amorphous HfO2 film surface carrying 6.7 fluorine atoms per nm², reaction Hf* + 4 F* + Si(CH3)3(OCH3)(g) → Hf vacancy + HfF3(OCH3)(g) + SiF(CH3)3(g) at a top Hf atom (originally bonded to 5 F and 1 O), lateral cell area of 1.19 nm² / rev-vdW-DF2//r2SCAN+rVV10 (remark: r2SCAN+rVV10 missed its lab check on which materials etch; one patch of a glass that a learned potential made; the surface is metastable, as it has a lower form) / overall reaction energy per atom removed: 3.24 eV
an O vacancy in amorphous Ga2O3, Fermi level at the conduction band minimum, against ½O2 / HSE06 (relaxed in HSE06) (remark: a learned potential made the glass; not checked against measurements) / standard deviation over samples of the formation energy at the most stable site (charge +2): 0.36 eV / standard deviation over samples of the formation energy at the most stable site (charge 0): 0.14 eV
gaseous c-C2H4O, name: ethylene oxide / B2GP-PLYP-D3(BJ)//ωB97X-D3(BJ) / vertical ionization energy: 10.71 eV / adiabatic ionization energy: 10.48 eV
Σ3 (111)[1-10] symmetric tilt grain boundary in CsCl-type IrAl, tension normal to the boundary at 0 K, lateral lattice fixed, 32-site bicrystal, minimum width 4.2 Å, boundary spacing 14 Å, 450 eV cutoff / GGA-PBEsol (remark: not checked against measurements; usually a few % past an instability) / ideal tensile strength (the highest normal stress): 29.8 GPa
dissociation step *HCOOH → *HCO + *OH on the (10-15) facet of Ru / optB88-vdW//rev-vdW-DF2 (remark: the same calculation in rev-vdW-DF2 missed its lab check) / activation barrier from the adsorbed reactant: 0.39 eV / energy of the transition state relative to the gas-phase reactant: -0.90 eV
CHNH* → CNH* + H* on Al/Ni-terminated NiAl(110) / RPBE//rev-vdW-DF2 / activation barrier from the adsorbed reactant: 1.10 eV
the reaction NH2* → NH* + H* on Ni/Si-terminated NiSi(111) / harmonic transition-state theory on r2SCAN+rVV10//rev-vdW-DF2 (remark: the same calculation in rev-vdW-DF2 missed its lab check on barriers) / log10 of the forward rate constant in s⁻¹ (200 °C): 3.2 / log10 of the forward rate constant in s⁻¹ (300 °C): 4.6 / log10 of the forward rate constant in s⁻¹ (400 °C): 5.6 / log10 of the backward rate constant in s⁻¹ (300 °C, per site at unit coverages): 2.6
the aqueous oxidation of the Si-Si bond of SiH(GeH3)2-SiH3 (a cluster model of SiGe) by H2O2, 3 further explicit waters, etchant at 1 mol/L, an alternative to the lowest path found, multistep oxidation / r2SCAN-D4/SMD//B3LYP-D4 (remark: this method missed its lab check) / Gibbs energy barrier at 25 °C (largest rise from the reactants or any minimum reached first): 89.2 kJ/mol
clean W(110), reaction RuCpEt(CO)2 → C9H9O2Ru* + H* (by C-H scission; RuCpEt(CO)2 = dicarbonyl(cyclopentadienyl)(ethyl)ruthenium), lateral cell area: 1.13 nm² / RPBE//r2SCAN+rVV10 (remark: r2SCAN+rVV10 missed its lab check on barriers) / activation barrier (from the adsorbed state): 0.20 eV / transition-state energy (relative to the separated reactants): -1.14 eV
Cu (Fm-3m), H in an interstitial position (H(i)), supercell size: 108 sites / r²SCAN / Bader charge of H: -0.28 e / shortest H-Cu distance: 1.83 Å / coordination number of H: 6 / relaxation volume: 2.7 Å³ / isotropic value of the elastic dipole tensor: 2.7 eV
gaseous Hf(CH2SiH2CH2SiH2(cyclo[CHCHCHCHCH]))(CH3O)3 / ωB97X-D3(BJ) / dipole moment: 2.46 D
gaseous Zr(OEt)3, name: triethoxozirconium / binary-encounter-Bethe (BEB) theory on Hartree-Fock orbitals with an ωB97M-V threshold (remark: not checked against measurements; Hartree-Fock's electronic state may differ from DFT's) / electron-impact ionization rate coefficient (Maxwellian electrons, kT = 2 eV): 1.3e-15 m³/s / electron-impact ionization rate coefficient (Maxwellian electrons, kT = 3 eV): 6.5e-15 m³/s / electron-impact ionization rate coefficient (Maxwellian electrons, kT = 5 eV): 3.4e-14 m³/s / electron-impact ionization rate coefficient (Maxwellian electrons, kT = 10 eV): 1.7e-13 m³/s